Computed values

PBE+D3 predicts that a 2D form of BiSbTe3 has a conduction band minimum below the vacuum level of 4.36 eV.

PBE+D3(BJ) predicts that a 2D form of Bi3Sb3SeS2Te6 (biaxial in-plane strain ε = +1.6%) (remark: doubtful) has a conduction band minimum below the vacuum level of 4.38 eV.

DFT-PBE gives a 2D form of Sb2SeTe2 a conduction band minimum below the vacuum level of 4.23 eV.

DFT (r2SCAN) gives a sheet of WMoSeTe3 (remark: doubtful) a conduction band minimum below the vacuum level of 3.66 eV.

rev-vdW-DF2 gives a 2D form of TiHf2S3Se3 (remark: doubtful) a conduction band minimum below the vacuum level of 5.45 eV.

PBE+D3(BJ) predicts that a 2D form of As2Te3 has a conduction band minimum below the vacuum level of 4.20 eV.

PBE+rVV10L gives a 2D form of MoSSe (uniaxial strain ε_xx = +3.6%, x ∥ shortest lattice vector) (remark: doubtful) a conduction band minimum below the vacuum level of 3.89 eV.

DFT-PBE gives a sheet of GeSb2Te4 (+2% uniaxial strain along a shortest lattice vector, other dimensions held) a conduction band minimum below the vacuum level of 4.31 eV.